Simulation summary

Formula, Symmetry, System, Functional, Remark, Result
reaction CH3CH2C* → CH3CHC* + H* on tetragonal MoSi2(112), -, -, non-spin-polarized r2SCAN+rVV10//rev-vdW-DF2 in VASP, the same calculation in rev-vdW-DF2 missed its lab check; these minima needn't be the lowest, "forward Eb with the local minimum just ahead of the TS on the path as initial state 1.214 eV; reverse reaction barrier, Eb,rev, from the minimum reached by downhill relaxation from the TS to the product side 1.155 eV"
parallel bilayer of GaS on H-MoTe2 in AbA AbbA stacking, -, "sites lettered from the bottom, anions in capitals, strained to a common lattice", HSE06-D3(BJ) on r2SCAN+rVV10 geometries, "not checked against measurements; sensitive to the layer spacing, which this method didn't relax", energy relative to AbA BccB stacking 126.92 meV per unit cell
ordered Hf₀.₅Zr₀.₅O₂, P2₁, "Hᵢ center, an ordered alloy", DD-RSH-CAM, -, "r_min(H–O), charge state q = +1 0.96 Å; r_min(H–Zr), charge state q = -1 1.98 Å"
gaseous SbH3, -, name: antimony trihydride, ωB97M-V//ωB97X-D3(BJ), the ion is at best metastable, Sb 5p character of the excess-electron orbital in the relaxed anion 47 %; H 1s character of the excess-electron orbital in the relaxed anion 38 %; Sb 5s character of the excess-electron orbital in the relaxed anion 4 %; excess-electron orbital weight outside the occupied free-atom shells (relaxed anion) 10 %; RMS orbital radius of the additional electron in the relaxed negative ion 2.3 Å
RuO4 adsorbed on Ru(0001), -, -, detailed balance with unit sticking on rev-vdW-DF2, "this method missed its lab check on binding energies; some starts fell apart, so it may be short-lived", log10 of the desorption rate constant in s⁻¹ at 200 °C -33.4; log10 of the desorption rate constant in s⁻¹ at 300 °C -24.8; log10 of the desorption rate constant in s⁻¹ at 400 °C -18.8
β-silicon nitride, -, "Rh(Si) center, net spin 1 μB at charge 0 and 2 μB at charge -1", r2SCAN, "such barriers missed their lab check, and real ones can be far lower", "non-radiative hole-capture barrier by Marcus theory, starting from charge state -1 0.42 eV"
dissociation of adsorbed C₂H₂ into 2 adsorbed CH on the Si-terminated NiSi₂(111) surface, -, -, rev-vdW-DF2, not checked against measurements, reaction energy for separately adsorbed reactants and products 1.15 eV
iridium, Fm3̄m, "freestanding 0.68-nm-thick (110)-oriented thin film, 5 atomic layers, with 9.5 O atoms/nm² adsorbed in an ordered layer on the top face, 300 K, current along [1-10]", RPBE on rescaled r2SCAN geometries, not checked against measurements; for the clean film: functionals differ widely on its moments, "G_bal/G_bal,clean along the same crystal direction 0.711"
a-SiO₂ substrate with 4.1 Si-CH₃ sites per square nanometre, -, "reaction HfCl4 → HfCl3* + Cl* (opening one of the surface's Si-O bonds), 1.45 nm² cell", r2SCAN+rVV10, this method missed its lab check on barriers; an unconfirmed saddle; may include the release of crowding strain; one patch of a glass that a learned potential made; the slab may have a lower form, ΔE‡ (from the adsorbed state) 1.92 eV; ΔETS (vs. separated reactants) 0.98 eV
monoclinic hafnia, P2₁/c, "As(Hf) center, charge 0, spin 1/2, about C1 symmetry, nucleus: O with 1 As at 1.80 Å and 2 Hf at 2.16 to 2.21 Å, 1.8 Å from the atom with the most spin", PBEsol on HSE06 geometries, this charge is never the stable one, Fermi contact hyperfine coupling a_iso of ¹⁷O -38.8 MHz; ¹⁷O axial hyperfine parameter b with A∥ = a + 2b -14.8 MHz; ¹⁷O quadrupole coupling constant -6.57 MHz; local spin population from Voronoi analysis 0.090 electrons
oxygen vacancy in amorphous indium–zinc oxide (In:Zn atomic ratio 1:5), -, 150-atom sample no. 5, r2SCAN, a learned potential made the glass; not checked against measurements; the RPA puts such levels lower in energy, "CTL (+2/0) depth from the CBM, most stable site at each charge -0.31 eV"
In-Zn-O in the amorphous phase (In:Zn at. ratio 1:1), -, "In atom (bonded to 6 O; 3.46 Å from the defect) at interstitial H (charge +1; as a hydroxyl; nearest metals Zn at 2.3 Å, Zn at 2.5 Å, In at 2.7 Å, Zn at 2.7 Å and In at 2.9 Å)", HSE06 on r2SCAN geometries, "such values missed their lab check, which had only other elements; a learned potential made the glass; includes a lasting rearrangement of the glass", nuclear quadrupole interaction constant C_Q(¹¹⁵In) 287 MHz
OH + Cl channel of gas-phase HOCl dissociation, -, -, ωB97M-V//ωB97X-D3(BJ), not checked against measurements, "bond strength (BDE, 0 K) 2.38 eV"
LaTiGe₃ (lanthanum titanium germanide), P6₃/mmc, r2SCAN structure, LAK, -, "(ρ₀λ)_a, constant mean free path 33.0 ×10⁻¹⁶ Ω m²; resistivity–mean free path product for transport along c, constant-λ approximation 31.6 ×10⁻¹⁶ Ω m²; ρλ product (constant mean free path, from the direction-averaged conductivity) 32.5 ×10⁻¹⁶ Ω m²"
gaseous Cu(NH2)⁻, -, "doublet, anion of: amidocopper", ωB97X-D3(BJ), -, d(Cu–N) 1.903 Å
breakup of a C6 chain into CCCC and C2 (all adsorbed) on the cobalt/silicon-terminated (100) face of CoSi, -, chain-C6: a chain of bare carbon atoms, r2SCAN+rVV10//rev-vdW-DF2, not checked against measurements; the slab's lower magnetic state isn't used, reaction energy for separately adsorbed reactants and products 0.38 eV
Si₂N₂O in non-crystalline form, -, "reaction Si-O + H2O → Si-OH + H-O of one molecule with one Si-O bond, at one 1.64 Å bond picked as typical, with the attacked Si bonded to 1 O and 3 N, and the leaving O to 2 Si at an angle of 114° to the bond, before the molecule comes", r2SCAN+rVV10, a learned potential made the glass, q_Bader(attacked Si) 3.15 e; Bader charge on the leaving O atom -1.63 e
gaseous Hf(OMe)4(NCMe), -, name: (acetonitrile)tetramethoxohafnium, ωB97X-D3(BJ), -, vibrational zero-point energy 5.786 eV
Si-terminated C54-TiSi₂(111) slab with one H-for-Si substitution in its top atomic layer, -, "axes a < b < c, H sits at the side of the vacancy, whose formation is included", RPBE on rescaled rev-vdW-DF2 geometries, the same calculation in rev-vdW-DF2 missed its lab check on pure metals; the clean surface is partly reconstructed, "substitution energy (H taken from gaseous ½ H2, Si returned to solid Si) 0.16 eV; segregation energy relative to the equivalent site 4.4 Å below the surface (negative if this site is favored) -1.75 eV"
"clean (010) face of orthorhombic NiSi (Pnma, shortest axis b)", -, "C atom (bonded to H, 2 C and Co; one of 2 alike) of intact adsorbed CoCp(CO)2, coverage 0.89 per nm²", r2SCAN ΔSCF on r2SCAN+rVV10 geometries, "not checked against measurements; the thin slab distorts; the surface is metastable, as it has a lower form; partly dissociated, with a bond stretched by over 18%; a bond of the surface opens", "core-level C 1s binding-energy shift (relative to C bonded to H, 2 C and Co in gaseous CoCp(CO)2, after adding the adsorbate-free surface's work function) -2.13 eV; initial-state part of the C 1s shift (relative to C bonded to H, 2 C and Co in gaseous CoCp(CO)2, after adding the adsorbate-free surface's work function) 0.41 eV; final-state (screening) part of the C 1s shift (relative to C bonded to H, 2 C and Co in gaseous CoCp(CO)2, after adding the adsorbate-free surface's work function) -2.54 eV"
gaseous Hf(NMe2)3(OH)⁻, -, "doublet, anion of: tris(dimethylamido)(hydroxo)hafnium", ωB97X-D3(BJ), more diffuse functions might bind the anion more; the ion is at best metastable, Hf partial atomic charge (Hirshfeld) 0.43 e; lowest charge on any dimethylamino ligand from Hirshfeld population analysis -0.43 e; highest Hirshfeld charge on an NMe2 ligand -0.33 e; Hirshfeld (stockholder) charge of coordinated OH -0.35 e; Hirshfeld spin population on the Hf atom 0.64; minimum Hirshfeld spin population on a single dimethylamido ligand 0.04
CH₂CCHCCH(ads) on RhAl(110) with Al/Rh termination, -, -, rev-vdW-DF2, -, shortest adsorbate-to-substrate C–Rh bond distance 2.07 Å; shortest adsorbate-to-substrate C–Al bond distance 2.03 Å; d_max(C-H) within the adsorbate 1.10 Å; maximum C–C bond distance in the adsorbate 1.47 Å
D019 Rh₃Mo, -, -, PBEsol, not checked against measurements, "(ρ₀λ)_a, constant mean free path 9.55 ×10⁻¹⁶ Ω m²; resistivity–mean free path product for transport along c, constant-λ approximation 7.72 ×10⁻¹⁶ Ω m²; ρλ averaged over directions at constant λ 8.85 ×10⁻¹⁶ Ω m²"
gas-phase reaction TaCl5 → TaCl4 + Cl, -, -, a collision-limit estimate on CCSD(T)//PBE0-D3(BJ), not checked against measurements, "upper-bound log10 k(p→∞) at 200 °C, with k in s⁻¹ -20.7; upper-bound log10 k(p→∞) at 300 °C, with k in s⁻¹ -14.1; upper-bound log10 k(p→∞) at 400 °C, with k in s⁻¹ -9.4"